rev-vdW-DF2 run on CHC adsorbed on CsCl-type RuSi(110) with Ru/Si termination finished: net Bader charge on the adsorbate = -1.14 e, work function change on adsorption (one adsorbate per 0.97 nm²) = -0.27 eV, highest harmonic wavenumber of the adsorbate = 3155 cm-1
PBE0-D3(BJ)/SMD//B3LYP-D4 run on Si-C cleavage by HF2⁻(aq) in Si(CH2SiH3)2(OH)-CH2SiH3 (cluster model for SiC or SiCO), 3 further explicit waters, etchant at 1 mol/L, an alternative to the lowest path found, dissociative path (remark: this method missed its lab check; rough, as a constrained structure stands in for a saddle) finished: Gibbs energy barrier at 25 °C (largest rise from the reactants or any minimum reached first) = 167.2 kJ/mol